Calculated properties

G0W0 with the Bethe-Salpeter equation (from r2SCAN) gives cubic calcium titanate (remark: estimated for the indirect exciton, with the direct one at 4.05 eV) a calculated optical gap by G0W0 and the Bethe-Salpeter equation of 3.54 eV. Experimentally, CaTiO3 (perovskite) has a band gap of 3.5 eV (approximate value).
G0W0 with the Wannier-Mott model (from r2SCAN) predicts that triclinic Al9Mg5YC10 in #1 (remark: with the binding by the Wannier-Mott model) has a calculated optical gap by G0W0 and the Bethe-Salpeter equation of 2.41 eV and an energy of the lowest direct exciton by G0W0 and the Bethe-Salpeter equation of 2.45 eV.
G0W0 with the Bethe-Salpeter equation (from r2SCAN) predicts that monoclinic NaAlSi6OC4N14 in #4 has a calculated optical gap by G0W0 and the Bethe-Salpeter equation of 5.63 eV, an energy of the lowest direct exciton by G0W0 and the Bethe-Salpeter equation of 5.63 eV and a calculated binding energy of the exciton that the optical gap counts of 1.47 eV.
G0W0 with the Bethe-Salpeter equation (from r2SCAN) gives monoclinic GeNbCl6F2 in #12 a calculated optical gap by G0W0 and the Bethe-Salpeter equation of 1.99 eV, an energy of the lowest direct exciton by G0W0 and the Bethe-Salpeter equation of 2.06 eV and a binding energy of the lowest singlet exciton on G0W0's levels of 2.22 eV.
G0W0 with the Bethe-Salpeter equation (from r2SCAN) gives orthorhombic arsenic pentachloride (AsCl5) in #59 a calculated optical gap by G0W0 and the Bethe-Salpeter equation of 2.36 eV, an energy of the lowest direct exciton by G0W0 and the Bethe-Salpeter equation of 2.36 eV and a calculated binding energy of the exciton that the optical gap counts of 1.40 eV.
G0W0 with the Bethe-Salpeter equation (from r2SCAN) predicts that rhombohedral Si3O6I in #166 has a calculated optical gap by G0W0 and the Bethe-Salpeter equation of 2.13 eV, an energy of the lowest direct exciton by G0W0 and the Bethe-Salpeter equation of 2.13 eV and a binding energy of the lowest singlet exciton on G0W0's levels of 2.87 eV.
G0W0 with the Wannier-Mott model (from r2SCAN) gives Ga2AlP3 in I-4m2 (remark: estimated for the indirect exciton, with the direct one at 2.72 eV, and with the binding by the Wannier-Mott model) a calculated optical gap by G0W0 and the Bethe-Salpeter equation of 2.47 eV.
G0W0 with the Wannier-Mott model (from r2SCAN) predicts that LaGaN2 in Pbca (remark: with the binding by the Wannier-Mott model) has a calculated optical gap by G0W0 and the Bethe-Salpeter equation of 3.07 eV.
G0W0 with the Bethe-Salpeter equation (from r2SCAN) predicts that monoclinic GeNb2O6 in #15 has a calculated optical gap by G0W0 and the Bethe-Salpeter equation of 2.91 eV, an energy of the lowest direct exciton by G0W0 and the Bethe-Salpeter equation of 2.95 eV and a binding energy of the lowest singlet exciton on G0W0's levels of 0.33 eV.
G0W0 with the Bethe-Salpeter equation (from r2SCAN) gives monoclinic AlLaN2 in #14 (remark: estimated for the indirect exciton, with the direct one at 3.92 eV) a calculated optical gap by G0W0 and the Bethe-Salpeter equation of 3.79 eV.
G0W0 with the Wannier-Mott model (from r2SCAN) gives tetragonal SnGa2ZnN4 in #121 (remark: with the binding by the Wannier-Mott model) a calculated optical gap by G0W0 and the Bethe-Salpeter equation of 1.99 eV and an energy of the lowest direct exciton by G0W0 and the Bethe-Salpeter equation of 1.99 eV.
G0W0 with the Bethe-Salpeter equation (from r2SCAN) predicts that orthorhombic BaBeC2N4 in #62 has a calculated optical gap by G0W0 and the Bethe-Salpeter equation of 5.22 eV, an energy of the lowest direct exciton by G0W0 and the Bethe-Salpeter equation of 5.24 eV and a calculated binding energy of the exciton that the optical gap counts of 1.05 eV.
G0W0 with the Bethe-Salpeter equation (from r2SCAN) gives orthorhombic Au4BeCd2MgCs4Te8 in #21 a calculated optical gap by G0W0 and the Bethe-Salpeter equation of 3.03 eV and a calculated binding energy of the exciton that the optical gap counts of 0.24 eV.
G0W0 with the Bethe-Salpeter equation (from r2SCAN) predicts that orthorhombic aluminum vanadate (AlVO4) in #63 has a calculated optical gap by G0W0 and the Bethe-Salpeter equation of 4.19 eV, an energy of the lowest direct exciton by G0W0 and the Bethe-Salpeter equation of 4.19 eV and a calculated binding energy of the exciton that the optical gap counts of 1.36 eV.
G0W0 with the Wannier-Mott model (from r2SCAN) predicts that Zn2AsN3 in Cmc21 (remark: estimated for the indirect exciton, with the direct one at 3.21 eV, and with the binding by the Wannier-Mott model) has a calculated optical gap by G0W0 and the Bethe-Salpeter equation of 3.09 eV.
G0W0 with the Bethe-Salpeter equation (from r2SCAN) gives (S4)(S6)(As4O6)2 in Cm a calculated optical gap by G0W0 and the Bethe-Salpeter equation of 1.29 eV, an energy of the lowest direct exciton by G0W0 and the Bethe-Salpeter equation of 1.29 eV and a calculated binding energy of the exciton that the optical gap counts of 1.33 eV.
G0W0 with the Bethe-Salpeter equation (from r2SCAN) gives triclinic C16H20B2N2 in #2 a calculated optical gap by G0W0 and the Bethe-Salpeter equation of 2.82 eV, an energy of the lowest direct exciton by G0W0 and the Bethe-Salpeter equation of 2.85 eV and a calculated binding energy of the exciton that the optical gap counts of 0.81 eV.
G0W0 with the Bethe-Salpeter equation (from r2SCAN) gives CoSc3O6 in R-3 a calculated optical gap by G0W0 and the Bethe-Salpeter equation of 1.24 eV, an energy of the lowest direct exciton by G0W0 and the Bethe-Salpeter equation of 1.24 eV and a binding energy of the lowest singlet exciton on G0W0's levels of 2.16 eV.
G0W0 with the Bethe-Salpeter equation (from r2SCAN) gives monoclinic YSiBrF4 in #11 a calculated optical gap by G0W0 and the Bethe-Salpeter equation of 3.30 eV, an energy of the lowest direct exciton by G0W0 and the Bethe-Salpeter equation of 3.30 eV and a calculated binding energy of the exciton that the optical gap counts of 1.43 eV.
G0W0 with the Wannier-Mott model (from r2SCAN) predicts that monoclinic CaGeSe2 in #6 (remark: with the binding by the Wannier-Mott model) has a calculated optical gap by G0W0 and the Bethe-Salpeter equation of 1.23 eV and an energy of the lowest direct exciton by G0W0 and the Bethe-Salpeter equation of 1.23 eV.
G0W0 with the Bethe-Salpeter equation (from r2SCAN) gives trigonal Nb2Ta2CaSrO12 in #147 a calculated optical gap by G0W0 and the Bethe-Salpeter equation of 5.04 eV, an energy of the lowest direct exciton by G0W0 and the Bethe-Salpeter equation of 5.04 eV and a calculated binding energy of the exciton that the optical gap counts of 1.20 eV.
G0W0 with the Wannier-Mott model (from r2SCAN) gives monoclinic NbTa3Tl2O11 in #15 (remark: with the binding by the Wannier-Mott model) a calculated optical gap by G0W0 and the Bethe-Salpeter equation of 3.32 eV and an energy of the lowest direct exciton by G0W0 and the Bethe-Salpeter equation of 3.40 eV.
G0W0 with the Bethe-Salpeter equation (from r2SCAN) predicts that triclinic GeNbCl5F3 in #2 has a calculated optical gap by G0W0 and the Bethe-Salpeter equation of 1.77 eV, an energy of the lowest direct exciton by G0W0 and the Bethe-Salpeter equation of 1.83 eV and a binding energy of the lowest singlet exciton on G0W0's levels of 2.60 eV.
G0W0 with the Bethe-Salpeter equation (from r2SCAN) predicts that hexagonal W3Mg2O8 in #186 has a calculated optical gap by G0W0 and the Bethe-Salpeter equation of 2.20 eV, an energy of the lowest direct exciton by G0W0 and the Bethe-Salpeter equation of 2.24 eV and a calculated binding energy of the exciton that the optical gap counts of 1.23 eV.